## trigonal GST-427
r2SCAN+D4 results
mass density: 6.31 g/cc
energy relative to competing phases: 36 meV atom⁻¹
measured: density = 6.408 g/cm³ (trigonal, calculated from lattice parameters)

## Zn2CaN2 (space group P-3m1)
r²SCAN results
mass density: 5.39 g/cc
energy relative to competing phases: -95 meV atom⁻¹
E_coh: 3.47 eV atom⁻¹

## tricobalt tetrasulfide (space group Fd-3m)
r²SCAN results
net spin moment: 0.00 μB/atom

## SrZrP2O8 (space group P-1)
r2SCAN+rVV10 results
B0: 75 GPa

## CuRhZr2 (space group P2_1/m)
r2SCAN+rVV10 results
average vacancy-set energy: 1.93 eV

## Hf2GeSiO8 (space group I-4)
HSE06 results
calculated Eg^dir: 6.66 eV
mass density: 8.10 g/cc
energy relative to competing phases: 44 meV atom⁻¹

## calcium tellurite (space group Pmmn)
HSE06+D3 results
net spin moment: 0.00 μB/atom

## omega-zirconium (space group P6/mmm), (11-21) surface
r²SCAN results
γ_surf: 1.91 J/m2
measured: Zr (α (hcp), P63/mmc): mean surface energy = 1.9 J/m²

## Be2Sn2AsP3 (space group C2)
DD-RSH-CAM with spin-orbit coupling results
calculated Eg: 1.48 eV

## WSi (space group P4/nmm)
r²SCAN results
lowest energy change on exchanging the positions of two dissimilar atoms: 3.92 eV

## LaAgO2 (space group R-3m)
HSE06 results
mean atomic volume: 19.4 Å³/atom

## BiZrMg (space group P4/nmm), (1 1 1) surface
the study of adsorption in HSE06 (starting from r2SCAN's structures) results
ΔE_ads(CO) at the HSE06 level: -1.386 eV

## InSrAs (space group P4/nmm)
r²SCAN results
mass density: 4.99 g/cc
energy relative to competing phases: 63 meV atom⁻¹
E_coh: 3.25 eV atom⁻¹
Fermi-level density of states: 0.24 per eV per atom

## Cu3Ta4 (space group P6/mmm), (11-23) surface
r²SCAN results
work function Φ: 4.10 eV

## zircon-type ScVO4 (space group I41/amd), Ru on V's site
the study of a defect (r2SCAN, against HSE06's band edges) results
ΔHf of the defect at EF = E_VBM + Eg/2 in its most favorable growth limit: 1.70 eV

## OsSi15B8P8 (space group C2)
r²SCAN results
mass density: 3.23 g/cc
E_coh: 4.98 eV atom⁻¹